| compound | symmetry | theory | remark | formation enthalpy [eV atom⁻¹] |
|---|---|---|---|---|
| In6GaBi | P4/mmm | GAM | doubtful: it includes the strain energy of another functional's geometry | 0.01 |
| monoclinic LiSrBO3 | P21/c, no. 14 | r²SCAN | - | -2.86 |
| triclinic Mo2O2I7Cl | P1, no. 1 | rev-vdW-DF2 | - | -0.95 |
| monoclinic Sc4OsCl4 | C2/c, no. 15 | MACE-MPA-0 (machine-learned potential) | - | -1.55 |